DFT results

| formula | symmetry | theory | remark | result |
|---|---|---|---|---|
| In2LuSm | Fm-3m | r²SCAN | not the ground state | magnetic moment 1.5 μB per atom |
| CaMn3Te4 | P-3m1 | PET-OMat-S (machine-learned potential) | not the ground state | volume 26 Å³ per atom |